| formula | space group | system | functional | remark | result |
|---|---|---|---|---|---|
| ZrCoGe | P4/nmm | - | r2SCAN+rVV10 | doubtful: it includes the strain energy of another functional's geometry | energy of formation -0.7 eV per atom |
| SnSi2GeSe8 | C2 | - | MACE-MPA-0 (machine-learned potential) | - | bulk modulus 18 GPa |
| Na2LiCa6N3Se3 | C2/m | - | r²SCAN | - | energy of formation -1.3 eV per atom |
| TlIO4 | I41/a | - | r²SCAN | - | lattice constant a 5.906 Å; lattice constant c 12.68 Å |
| YTiSi2O7 | C2 | H on the O site (site 2 of 4), x_H = 7.14% | PBEsol | - | theoretical widest gap near the Fermi level 3.472 eV; theoretical gap between filled and empty levels 0.000 eV |
| infinite-layer CaCuO2 | - | Pd on the Cu site, 1 out of 8 | PBEsol | - | substitution energy 0.8 eV |
| Hf2Nb2In | I4/mmm | Sn on the In site, 1 out of 5 | HSE06 | - | substitution energy -0.3 eV |
| Ag4CuAuN2Te8 | P-4 | - | r2SCAN+SOC | - | density of states within about 0.4 eV of the Fermi level 0.444 states/eV per atom |